Compound	Space group	Case	Method	Result
trigonal Al1 As2 In1	P-3m1	-	GGA-PBEsol	electronic density of states near the Fermi level (within about 0.2 eV) 0.372 states/eV per atom; average v<sub>F</sub> 6.648 10⁵ m/s
tetragonal Cu3 Nb1 Ti1	I4mm	(001)-plane biaxial strain: +1.5%, cell clamped out of plane	GGA-PBEsol	electronic density of states near the Fermi level (within about 0.2 eV) 0.598 states/eV per atom; spin polarisation of the electronic states near the Fermi level 2.53 %; largest on-site spin moment 0.184 μ_B; energy relative to the unstrained structure 5.950 meV/atom; ⟨σ<sub>∥</sub>⟩ (tension positive) 4.867 GPa
monoclinic Co4 Hf1 Si4 Zr1	C2/m	-	r²SCAN	electronic density of states near the Fermi level (within about 0.2 eV) 0.441 states/eV per atom
orthorhombic C1 La1 Re2 Si1	Cmcm	-	rSCAN	electronic density of states near the Fermi level (within about 0.2 eV) 0.464 states/eV per atom
tetragonal titanium disilicide (TiSi<sub>2</sub>)	I4/mmm	lattice fixed to that of TiAl<sub>2</sub>	WC	electronic density of states near the Fermi level (within about 0.2 eV) 1.088 states/eV per atom; average v<sub>F</sub> 3.321 10⁵ m/s
cubic C1 Si7	P-43m	-1.6% biaxial strain parallel to (111)	PW91	electronic density of states near the Fermi level (within about 0.2 eV) 0.056 states/eV per atom
tetragonal C1 Mo1 Si1	I4mm	-0.8% biaxial strain parallel to (001)	GGA-PBE	electronic density of states near the Fermi level (within about 0.2 eV) 0.473 states/eV per atom; average v<sub>F</sub> 4.553 10⁵ m/s; energy relative to the unstrained structure 1.686 meV/atom; ⟨σ<sub>∥</sub>⟩ (tension positive) -2.114 GPa
Cr3Si-type Nb<sub>3</sub>Pt	-	+3% biaxial strain parallel to (111)	GGA-PBE	electronic density of states near the Fermi level (within about 0.2 eV) 1.231 states/eV per atom
cubic Au1 Cu2 In1	F-43m	at 12 GPa	PBEsol+D3(BJ)	electronic density of states near the Fermi level (within about 0.2 eV) 0.244 states/eV per atom; average v<sub>F</sub> 13.31 10⁵ m/s
BaNi2PAs	P4mm	-0.8% uniaxial strain along [110]	GGA-PBE	electronic density of states near the Fermi level (within about 0.2 eV) 0.788 states/eV per atom; spin polarisation of the electronic states near the Fermi level -44.95 %; largest on-site spin moment 0.224 μ_B; energy relative to the unstrained structure 0.259 meV/atom; uniaxial stress σ (positive in tension) -0.493 GPa
Pb2TiMnO6	P4/mmm	-	LDA	electronic density of states near the Fermi level (within about 0.2 eV) 0.145 states/eV per atom; spin polarisation of the electronic states near the Fermi level 86.64 %; largest on-site spin moment 2.543 μ_B
MnFe2Si	Fm-3m	-	GGA-PBEsol	electronic density of states near the Fermi level (within about 0.2 eV) 1.003 states/eV per atom; average v<sub>F</sub> 1.343 10⁵ m/s; spin polarisation of the electronic states near the Fermi level 98.03 %; largest on-site spin moment 2.429 μ_B
NiB	Cmcm	-	rSCAN	electronic density of states near the Fermi level (within about 0.2 eV) 0.262 states/eV per atom; average v<sub>F</sub> 5.224 10⁵ m/s
cubic In1 Ni2 Sn1	Fm-3m	-	SCAN	electronic density of states near the Fermi level (within about 0.2 eV) 0.324 states/eV per atom; average v<sub>F</sub> 8.141 10⁵ m/s
trigonal Al2 As1 Ga2 N3	P3m1	-	PBEsol+D3	electronic density of states near the Fermi level (within about 0.2 eV) 0.189 states/eV per atom
orthorhombic Cu2 Ni1 Sn1	Amm2	-2% biaxial strain parallel to (001)	WC	electronic density of states near the Fermi level (within about 0.2 eV) 0.443 states/eV per atom